Computed values

first saddle point for aqueous H<sub>2</sub>O<sub>2</sub> cleaving the Sn-O bond of Sn(OH)<sub>2</sub>F-OSn(OH)<sub>3</sub> (cluster model for SnO<sub>2</sub>), with the O-O bond of H<sub>2</sub>O<sub>2</sub> unbroken, 3 further explicit waters, etchant at 1 mol/L, a path on which the metal first binds the new group; at this point: Sn-O forms
functional: B3LYP-D4/C-PCM
Sn–O distance to the leaving group: 2.102 angstrom
magnitude of the imaginary vibrational frequency: 90 cm⁻¹
bond-forming Sn–O distance: 3.226 angstrom
angle between the forming bond and the leaving-group bond: 74 deg

the intermediate in the aqueous cleavage of the Sn-O bond of Sn(OH)-OSnOH (a cluster model of SnO) by HCl, 3 further explicit waters, etchant at 1 mol/L, its parts already together, a path on which the metal first binds the new group; at this point: with the bond whole and a new group other than water on the metal
functional: B3LYP-D4/C-PCM
Sn–O distance to the leaving group: 2.198 angstrom
Sn–Cl bond distance (new bond): 2.584 angstrom
bond angle between the newly attached and departing groups: 90 deg

the gas-phase protolysis Sn(CH3O)3Cl + CH3OH → Sn(CH3O)4 + HCl
functional: ωB97X-D3(BJ)
length of the newly formed Sn–O bond in the first product: 1.94 angstrom
first-product Mayer bond order for the newly created Sn–O bond: 0.92
q<sub>Hirshfeld</sub>(Sn) in product 1: 0.80 e
r(H–Cl) for the bond formed in the second product: 1.28 angstrom
H-Cl Mayer BO (bond formed, product 2): 0.99

third transition state in the aqueous cleavage of the Sn-O bond of SnF3-OSi(OH)3 (a cluster model of a silicate of Sn) by HF with H3O⁺, 3 further explicit waters, etchant at 1 mol/L, its parts already together, a path on which the metal first binds the new group; at this point: Sn-O breaks
functional: B3LYP-D4/C-PCM
Sn–O distance to the leaving group: 2.821 angstrom
magnitude of the imaginary vibrational frequency: 66 cm⁻¹